Computed values

Formula & Space group & Case & Theory & Remark & Defect formation energy [eV] \\
\hline
Hf4SSeTe6 & Pm & neutral Hf interstitial, 24-atom cell, from the pure elements & r²SCAN+D3(BJ) & - & -1.70 \\
MgNb$_2$O$_6$ & P2$_1$/c & neutral oxygen-site vacancy (site 3 of 3), 36-atom supercell, referenced to the pure elements & DFT-HSE06 & doubtful: it includes the strain energy of another functional's geometry & 6.74 \\
CaLaAl$_2$Si$_2$ & P$\bar{3}$m1 & neutral calcium-site vacancy, 24-atom supercell, referenced to the pure elements & DFT-HSE06 & doubtful: it includes the strain energy of another functional's geometry & 2.85 \\
V$_3$MnGa$_2$C$_2$ & P3m1 & neutral carbon-site vacancy (next to 6 V), 32-atom supercell, referenced to the pure elements & DFT-r2SCAN & - & 2.82 \\
RuIr$_3$Co$_3$ & P6$_3$/m & neutral iridium-site vacancy, 28-atom supercell, referenced to the pure elements & DFT-PBEsol & - & 2.01 \\
HfTiN$_2$ & P6$_3$/mmc & neutral titanium-site vacancy, 32-atom supercell, referenced to the pure elements & r²SCAN+SOC & - & 3.56 \\
Ca$_3$Y & P4/nmm & neutral yttrium-site vacancy, Ca-rich environment, 32 atoms per supercell & r²SCAN+SOC & doubtful: it includes the strain energy of another functional's geometry & 2.04 \\
V$_{12}$MnAl$_3$ & Pmmm & neutral vanadium-site vacancy (site 1 of 5), 32-atom supercell, referenced to the pure elements & DFT (LDA) & doubtful: it includes the strain energy of another functional's geometry & 3.54 \\
TaNbC$_2$ & P31m & neutral niobium self-interstitial, 36-atom supercell, referenced to the pure elements & r²SCAN+SOC & doubtful: it includes the strain energy of another functional's geometry & 0.94 \\
CuTi$_4$InSe$_8$ & I$\bar{4}$m2 & neutral selenium-site vacancy (next to 1 Cu and 3 Ti), 28-atom supercell, referenced to the pure elements & DFT-PBEsol & - & 3.36 \\
LaCu$_3$Ga$_4$ & P4/mmm & neutral copper-on-gallium antisite, 32-atom supercell, referenced to the pure elements & DFT-HSE06 & doubtful: it includes the strain energy of another functional's geometry & 0.69 \\
Mn$_4$SnO$_8$ & C2/m & neutral manganese-site vacancy (4-fold site), 26-atom supercell, referenced to the pure elements & DFT-PBEsol & not the ground state & 3.51 \\